First-principles data

- α-HfNBr: rev-vdW-DF2 E_form -1.75 eV per atom